DFT results

a-InGaZnO (In:Ga:Zn = 1:1:2), Zn atom (bonded to 4 O; 2.86 Å from the defect) at an O vacancy holding one H (charge -1; as H on metal; the missing O was bonded to 1 In, 1 Ga and 2 Zn; nearest metals In at 1.6 Å, Ga at 1.6 Å, Zn at 2.5 Å, Ga at 2.9 Å and Zn at 2.9 Å); LAK on r2SCAN geometries (remark: such values missed their lab check; a learned potential made the glass; metals trap two of the electrons, and in HSE06 such forms are almost never as stable as charge +1); ⁶⁷Zn quadrupole coupling constant (C_Q) -15.7 MHz
amorphous In-Ga-Zn oxide (In:Ga:Zn = 2:1:3), Zn atom (bonded to 4 O and 1 H; to 4 O without the defect; 2.09 Å from the defect) at an O vacancy holding one H (charge -1; as H on metal; the missing O was bonded to 1 In and 2 Zn; nearest metals Zn at 1.2 Å, In at 1.8 Å, Zn at 2.0 Å, Zn at 3.2 Å and Zn at 3.3 Å); r²SCAN (remark: such values missed their lab check; a learned potential made the glass; it may ionize in a larger cell; metals trap two of the electrons, and in HSE06 such forms are almost never as stable as charge +1); ⁶⁷Zn quadrupole coupling constant (C_Q) -19.9 MHz; EFG tensor asymmetry 0.23
In-Zn-O in the amorphous phase (In:Zn at. ratio 1:3), Zn atom (bonded to 4 O at 1.90 to 2.03 Å) (the 2nd highest in coupling of 4 such), melt-quench model no. 5, without defects; r²SCAN (remark: such values missed their lab check; a learned potential made the glass); ⁶⁷Zn quadrupole coupling constant (C_Q) -18.8 MHz; EFG tensor asymmetry 0.54
In-Zn-O in the amorphous phase (In:Zn at. ratio 1:5), Zn atom (bonded to 4 O; 2.80 Å from the defect) at an O vacancy holding two H (charge 0; as two H on metals; the missing O was bonded to 2 In and 2 Zn; nearest metals Zn at 2.1 Å, Zn at 2.1 Å, In at 2.2 Å, In at 2.8 Å and Zn at 3.2 Å); LAK on r2SCAN geometries (remark: such values missed their lab check; a learned potential made the glass); ⁶⁷Zn quadrupole coupling constant (C_Q) 22.6 MHz
amorphous Ga-Zn oxide (Ga:Zn = 1:5), Zn atom (bonded to 4 O at 1.92 to 2.13 Å), defect-free, quenched sample 5; HSE06 on r2SCAN geometries (remark: such values missed their lab check; a learned potential made the glass); ⁶⁷Zn quadrupole coupling constant (C_Q) 29.5 MHz
a-InGaZnO (In:Ga:Zn = 1:3:6), Zn atom (bonded to 4 O at 1.88 to 2.00 Å), melt-quench model no. 5, without defects; r²SCAN (remark: such values missed their lab check; a learned potential made the glass); ⁶⁷Zn quadrupole coupling constant (C_Q) -18.8 MHz; EFG tensor asymmetry 0.70
Ga-Zn-O in the amorphous phase (Ga:Zn at. ratio 2:1), Zn atom (bonded to 4 O; 2.32 Å from the defect) at interstitial H (charge +1; as a hydroxyl; nearest metals Zn at 2.3 Å, Ga at 2.4 Å, Ga at 2.9 Å, Zn at 3.0 Å and Ga at 3.1 Å); HSE06 on r2SCAN geometries (remark: such values missed their lab check; a learned potential made the glass; includes a lasting rearrangement of the glass); ⁶⁷Zn quadrupole coupling constant (C_Q) 10.6 MHz
Ga-Zn-O in the amorphous phase (Ga:Zn at. ratio 1:2), Zn atom (neighbours O at 1.91, 1.98 and 2.08 Å; H at 1.63 Å; nearest metal Zn at 2.73 Å; 1.63 Å from the defect) at interstitial H (charge -1; as H on metal; nearest metals Zn at 1.6 Å, Zn at 1.7 Å, Zn at 2.0 Å, Zn at 2.7 Å and Zn at 3.4 Å); LAK on r2SCAN geometries (remark: such values missed their lab check; a learned potential made the glass; usually not the lowest form at this charge); ⁶⁷Zn quadrupole coupling constant (C_Q) 25.4 MHz; EFG tensor asymmetry 0.78